First-principles data

formula & space group & case & functional & mean U by linear response [eV] & mean V to the ligands by linear response [eV] & d share of the valence-band top by PBEsol+U+V [%] \\
\hline
γ-Fe$_2$WO$_6$ & - & element: Fe & PBEsol+U+V & 6.46 & 1.24 & 10 \\
TiV$_{15}$O$_{24}$ & P1 & element: V & PBEsol+U+V & 6.11 & 1.11 & 74 \\
Gd$_3$CuO$_6$ & P$\bar{1}$ & element: Cu & PBEsol+U+V & 12.15 & 1.21 & 0.00 \\
Ni$_2$V$_4$O$_9$ & Cc & element: V & PBEsol+U+V & 6.31 & 1.14 & 48 \\
SnV$_3$O$_9$ & Cc & element: V & PBEsol+U+V & 7.08 & 1.82 & 45 \\
K3V3O8 & P-3m1 & element: V & PBEsol+U+V & 6.43 & 1.58 & 20 \\
rhombohedral BiFeO$_3$ & R3c & element: Fe & PBEsol+U+V & 6.20 & 0.98 & 4 \\